{"compound": "α-cristobalite SiO2(101) surface with 4.9 single silanol groups per nm²", "system": "C atom (in a molecule with no bond to the surface; bonded to 3 H and C) of intact adsorbed BuOH, adsorbate coverage of 0.61 per nm²", "method": "HSE06 ΔSCF on r2SCAN+rVV10 geometries", "remark": "not checked against measurements", "core-level C 1s binding-energy shift (relative to C bonded to 3 H and C in gaseous BuOH) [eV]": -0.15}